Computed values

Mg6GaSn (P4/mmm), neutral Ga-on-Mg antisite (next to 8 Mg and 4 Sn), 32-atom cell; r2SCAN+D3(BJ); average DOS within approximately ±0.4 eV of the Fermi level: 0.347 states/eV per atom
K3BP2(110) (C2/c, No. 15), thickness t = 18.5 Å; HSE06; calculated band-gap energy: 1.99 eV
Al2NiW (Fm-3m, No. 225); PBEsol; average DOS within approximately ±0.4 eV of the Fermi level: 0.851 states/eV per atom
ScY2Ge2(100) (P4/mbm, No. 127), thickness t = 14.5 Å; PBEsol; average DOS within approximately ±0.2 eV of the Fermi level: 0.849 states/eV per atom
Al2CoPd6 (Fmmm, No. 69); r2SCAN; mean atomic volume: 14.2 Å3/atom
RhZrMg(010) (Pnma, No. 62), thickness t = 9.4 Å; HSE06 (remark: doubtful: it includes the strain energy of another functional's geometry); surface formation energy: 1.40 J/m^2
B1 aluminum nitride, antimony-for-aluminum substitution (Sb_{Al}), on 1 of 27 sublattice sites; r2SCAN; a-axis length: 4.089 angstrom; average nearest-neighbor distance at the 6-coordinate dopant site: 2.214 angstrom; change in average atomic volume: 3.811 %
Mo3Ti2 (R-3m, No. 166), vanadium-for-molybdenum substitution (8-fold site), on 1 of 21 sublattice sites; r2SCAN+rVV10 (remark: doubtful); total magnetization of the cell: 2.312 μB